According to r2SCAN ΔSCF on r2SCAN+rVV10 geometries, a C atom (in C3H9OSi; bonded to 3 H and Si; one of 2 alike) of the adsorbed product of the step O-H* + SiMe3(OMe) → O-SiMe2(OMe)* + CH4 on SiO2 (amorphous, 4.1 surface OH per nm²) (coverage 0.69 per nm²) (remark: not checked against measurements; one small patch, and a learned potential made the glass; the surface is metastable, as it has a lower form; the product may have lower forms) has a core-level C 1s binding-energy shift (relative to C bonded to 3 H and Si in gaseous SiMe3(OMe)) of 0.12 eV, an initial-state part of the C 1s shift (relative to C bonded to 3 H and Si in gaseous SiMe3(OMe)) of 0.70 eV and a final-state (screening) part of the C 1s shift (relative to C bonded to 3 H and Si in gaseous SiMe3(OMe)) of -0.58 eV.

At the r2SCAN ΔSCF on r2SCAN+rVV10 geometries level, a C atom (in C2H5Ga; bonded to 2 H, C and Ga) of reacted GaEt3 (split into C2H5Ga (on Rh) and 2 × C2H5 (on Rh)) on adsorbate-free Rh(111) (coverage 1.01 per nm²) (remark: not checked against measurements; other products may be lower) shows a core-level C 1s binding-energy shift (relative to C bonded to 2 H, C and Ga in gaseous GaEt3, after adding the adsorbate-free surface's work function) of -0.45 eV, an initial-state part of the C 1s shift (relative to C bonded to 2 H, C and Ga in gaseous GaEt3, after adding the adsorbate-free surface's work function) of 1.59 eV and a final-state (screening) part of the C 1s shift (relative to C bonded to 2 H, C and Ga in gaseous GaEt3, after adding the adsorbate-free surface's work function) of -2.04 eV.

At the r2SCAN ΔSCF on r2SCAN+rVV10 geometries level, a C atom (bonded to 3 H and Si; one of 2 alike) of intact adsorbed SiMe2(NMe2)2 on adsorbate-free Ir(111) (coverage 0.98 per nm²) (remark: not checked against measurements; the hole is probably overscreened in this small cell) shows a core-level C 1s binding-energy shift (relative to C bonded to 3 H and Si in gaseous SiMe2(NMe2)2, after adding the adsorbate-free surface's work function) of 0.33 eV and a final-state (screening) part of the C 1s shift (relative to C bonded to 3 H and Si in gaseous SiMe2(NMe2)2, after adding the adsorbate-free surface's work function) of -2.04 eV.

According to r2SCAN ΔSCF, the C-C pair (C_{O}–C_{O}) in m-HfO2 (charge -2, on the O site with 4 Hf at 2.14 to 2.25 Å and the O site with 3 Hf at 2.04 to 2.14 Å, atom: C with 1 C at 1.55 Å and 4 Hf at 2.10 to 2.72 Å, part of the defect) (remark: such values missed their lab check) has a core-level C 1s binding-energy shift (relative to interstitial C at charge +4) of -10.79 eV, an initial-state part of the C 1s shift (relative to interstitial C at charge +4) of -9.30 eV and a final-state (screening) part of the C 1s shift (relative to interstitial C at charge +4) of -1.49 eV.

At the r2SCAN ΔSCF on r2SCAN+rVV10 geometries level, a C atom (in C6H18N3Si; bonded to 3 H and N; C-N 1.45 Å) of reacted SiH(NMe2)3 (split into C6H18N3Si (on Ru) and H (on Ru)) on bare Ru(0001) (coverage 0.99 per nm²) (remark: not checked against measurements; other products may be lower; the hole is probably overscreened in this small cell) shows a core-level C 1s binding-energy shift (relative to C bonded to 3 H and N in gaseous SiH(NMe2)3, after adding the adsorbate-free surface's work function) of -0.62 eV and a final-state (screening) part of the C 1s shift (relative to C bonded to 3 H and N in gaseous SiH(NMe2)3, after adding the adsorbate-free surface's work function) of -1.80 eV.

At the PBEsol ΔSCF on r2SCAN+rVV10 geometries level, a C atom (bonded to 3 H and N; one of 4 alike) of intact adsorbed SiMe2(NMe2)2 on Al2O3 (amorphous, 7.2 surface OH per nm²) (coverage 0.90 per nm²) (remark: not checked against measurements; one small patch, and a learned potential made the glass; the surface is metastable, as it has a lower form) shows a core-level C 1s binding-energy shift (relative to C bonded to 3 H and N in gaseous SiMe2(NMe2)2) of 0.15 eV.

At the HSE06 ΔSCF level, a C atom (bonded to 4 Si at 1.74 to 1.85 Å; 2.2 Å from the defect's centre; 1.8 Å into the 4H-SiC from the interface at the Si face (0001) of 4H-SiC) at a C dangling bond (backed by three Si, a C adatom over a second-layer C) (charge 0; spin moment 1 μB; 0.4 Å into the amorphous SiO2 from the interface at the Si face (0001) of 4H-SiC) in a stack of nitrided SiO2 on the polar faces of 4H-SiC (remark: atoms' shifts narrowly missed their lab check; one small model of the interface; the mean of any spin-split line) shows a core-level C 1s binding-energy shift (relative to the mean line inside the 4H-SiC without the defect) of -1.07 eV.

According to PBEsol ΔSCF on r2SCAN+rVV10 geometries, a C atom (bonded to 3 H and C) of intact adsorbed acetic acid on adsorbate-free Al(111) (coverage 0.91 per nm²) (remark: not checked against measurements) has a core-level C 1s binding-energy shift (relative to C bonded to 3 H and C in gaseous AcOH, after adding the adsorbate-free surface's work function) of -2.32 eV.

According to HSE06 ΔSCF on r2SCAN+rVV10 geometries, a C atom (bonded to 2 H, O and C; one of 4 alike) of intact adsorbed Si(OEt)4 on InGaZnO4 (amorphous, 6.9 surface OH per nm²) (coverage 0.86 per nm²) (remark: not checked against measurements; one small patch, and a learned potential made the glass; the surface is metastable, as it has a lower form; partly dissociated, with a bond stretched by over 18%; a bond of the surface opens) has a core-level C 1s binding-energy shift (relative to C bonded to 2 H, O and C in gaseous Si(OEt)4) of -1.01 eV.

At the PBEsol ΔSCF on r2SCAN+rVV10 geometries level, a C atom (bonded to 3 H and C; 2.8 Å above the adsorbate-free surface's top heavy atom; one of 2 alike) of intact adsorbed tBuCOOH on clean TiN(100) (coverage 0.86 per nm²) (remark: not checked against measurements; at best metastable, as a reacted form is lower; the hole is probably overscreened in this small cell) shows a core-level C 1s binding-energy shift (relative to C bonded to 3 H and C in gaseous tBuCOOH, after adding the adsorbate-free surface's work function) of -2.09 eV.

According to RPBE ΔSCF on r2SCAN+rVV10 geometries, a C atom (bonded to 3 H and Al, and to Ru of the surface; one of 2 alike) of intact adsorbed AlMe3 on clean RuAl(110) (coverage 1.00 per nm²) (remark: not checked against measurements) has a core-level C 1s binding-energy shift (relative to C bonded to 3 H and Al in gaseous AlMe3, after adding the adsorbate-free surface's work function) of -1.02 eV.

According to HSE06 ΔSCF on r2SCAN+rVV10 geometries, a C atom (bonded to 3 H and Si; one of 3 alike) of intact adsorbed SiMe3(NMe2) on clean AlN(10-10) (coverage 1.08 per nm²) (remark: not checked against measurements; at best metastable, as a reacted form is lower) has a core-level C 1s binding-energy shift (relative to C bonded to 3 H and Si in gaseous SiMe3(NMe2)) of -0.54 eV.

According to PBEsol ΔSCF on r2SCAN+rVV10 geometries, a C atom (in C3H7Si; bonded to 2 H, C and Si) of reacted Si(nPr)Cl3 (split into C3H7Si (on Mo) and 3 × Cl (on Mo)) on adsorbate-free Mo(110) (coverage 0.89 per nm²) (remark: not checked against measurements; other products may be lower) has a core-level C 1s binding-energy shift (relative to C bonded to 2 H, C and Si in gaseous Si(nPr)Cl3, after adding the adsorbate-free surface's work function) of -2.01 eV.

At the r2SCAN ΔSCF on r2SCAN+rVV10 geometries level, a C atom (in C12H27HfO3; bonded to O and 3 C; one of 3 alike) of the adsorbed product of the step N-H* + Hf(OtBu)4 → N-Hf(OtBu)3* + tBuOH on (0001)-oriented β-Si3N4 with surface concentrations of 6.0 × 10¹⁴ NH2/cm² and 6.0 × 10¹⁴ NH/cm² (coverage 0.67 per nm²) (remark: not checked against measurements; the product may have lower forms) shows a core-level C 1s binding-energy shift (relative to C bonded to O and 3 C in gaseous Hf(OtBu)4) of -1.08 eV, an initial-state part of the C 1s shift (relative to C bonded to O and 3 C in gaseous Hf(OtBu)4) of -0.30 eV and a final-state (screening) part of the C 1s shift (relative to C bonded to O and 3 C in gaseous Hf(OtBu)4) of -0.78 eV.

According to RPBE ΔSCF on r2SCAN+rVV10 geometries, a C atom (bonded to 3 F and C; 2.7 Å above the adsorbate-free surface's top heavy atom) of intact adsorbed hexafluoroacetylacetone (enol) on (111)-oriented CoSi2 with a bare surface ending in the atomic planes Si, Co, Si (coverage 0.91 per nm²) (remark: not checked against measurements) has a core-level C 1s binding-energy shift (relative to C bonded to 3 F and C in gaseous Hhfac, 1.32, 1.34, 1.35 and 1.54 Å from its heavy neighbours, after adding the adsorbate-free surface's work function) of -2.11 eV.

According to r2SCAN ΔSCF on r2SCAN+rVV10 geometries, a C atom (bonded to 3 H and C) of intact adsorbed EtI on adsorbate-free Cu(111) (coverage 1.14 per nm²) (remark: not checked against measurements) has a core-level C 1s binding-energy shift (relative to C bonded to 3 H and C in gaseous EtI, after adding the adsorbate-free surface's work function) of -1.12 eV, an initial-state part of the C 1s shift (relative to C bonded to 3 H and C in gaseous EtI, after adding the adsorbate-free surface's work function) of 1.01 eV and a final-state (screening) part of the C 1s shift (relative to C bonded to 3 H and C in gaseous EtI, after adding the adsorbate-free surface's work function) of -2.13 eV.

At the r2SCAN ΔSCF on r2SCAN+rVV10 geometries level, a C atom (in C5H7O2; bonded to 3 H and C; one of 2 alike) of reacted acetylacetone (enol) (split into C5H7O2 (on Zn) and H (on O)) on hydroxyl-terminated wurtzite ZnO(0001) with bridging OH at a surface density of 5.6 nm⁻² (coverage 0.92 per nm²) (remark: not checked against measurements; the slab has an unscreened polarization field; other products may be lower) shows a core-level C 1s binding-energy shift (relative to C bonded to 3 H and C in gaseous Hacac, 1.50 Å from its heavy neighbour) of -1.91 eV, an initial-state part of the C 1s shift (relative to C bonded to 3 H and C in gaseous Hacac, 1.50 Å from its heavy neighbour) of -0.64 eV and a final-state (screening) part of the C 1s shift (relative to C bonded to 3 H and C in gaseous Hacac, 1.50 Å from its heavy neighbour) of -1.27 eV.

At the r2SCAN ΔSCF level, Al on Ge's site next to C on Ge's site in diamond-cubic Ge (Fd-3m) (at the measured lattice, charge -1, atom: C with 1 Al at 2.06 Å and 3 Ge at 2.08 Å, part of the defect) (remark: such values missed their lab check; one k-point can split like atoms by about 0.3 eV) shows a core-level C 1s binding-energy shift (relative to C on Ge's site at charge 0) of -0.70 eV, an initial-state part of the C 1s shift (relative to C on Ge's site at charge 0) of -0.83 eV and a final-state (screening) part of the C 1s shift (relative to C on Ge's site at charge 0) of 0.13 eV.

At the r2SCAN ΔSCF on r2SCAN+rVV10 geometries level, a C atom (bonded to H, C and N; one of 2 alike) of intact adsorbed 1,3-dimethylimidazol-2-ylidene on Si0.5Ge0.5(100)-(2×1):H with one H per dimer atom (coverage 0.82 per nm²) (remark: not checked against measurements; one random arrangement of the alloy; at best metastable, as a reacted form is lower; a bond of the surface opens; less sure, as electrons probably drifted into a level that the hole pulls down) shows a core-level C 1s binding-energy shift (relative to C bonded to H, C and N in gaseous IMe) of 0.77 eV and a final-state (screening) part of the C 1s shift (relative to C bonded to H, C and N in gaseous IMe) of -1.60 eV.

According to HSE06 ΔSCF on r2SCAN+rVV10 geometries, a C atom (in C5H7O2; bonded to O and 2 C; one of 2 alike) of reacted acetylacetone (enol) (split into C5H7O2 (on Zr) and H (on O)) on hydroxylated monoclinic ZrO2(-111) surface (4.5 bridging OH/nm²) (coverage 0.75 per nm²) (remark: not checked against measurements; other products may be lower; less sure, as electrons probably drifted into a level that the hole pulls down) has a core-level C 1s binding-energy shift (relative to C bonded to O and 2 C in gaseous Hacac, 1.25, 1.43 and 1.50 Å from its heavy neighbours) of -1.13 eV.